Compound & Space group & Case & Theory & Remark & Result \\
\hline
CuAl2-type iron digermanide & - & (101) slab, 9.4 Å film & MACE-MPA-0 (machine-learned potential) & not the ground state & surface energy 1.02 J/m2 \\
LiAlO$_{2}$ (lithium aluminate) & P4$_{1}$2$_{1}$2 & (001) slab, 4.7 Å film & PW91 & - & computed smallest direct gap 3.513 eV \\